| Formula | Space group | System | Method | Result |
|---|---|---|---|---|
| RhNiAs | P4/nmm, tetragonal | (100) facet, film thickness 12.4 Å | DFT-PBEsol | surface energy 1.78 J/m² |
| FeCo₇ | P-6m2, hexagonal | - | SevenNet-l3i5 (machine-learned potential) | bulk modulus 112 GPa |
| potassium hexahydridoplatinate | Fm-3m, cubic | neutral H-site vacancy, 36 atoms per supercell, pure elements as reference | SevenNet-0 (machine-learned potential) | formation energy 0.32 eV |
| Bi₂Sb₆Se₅STe₆ | Pm, monoclinic | - | DFT (LDA) | formation energy -0.19 eV per atom |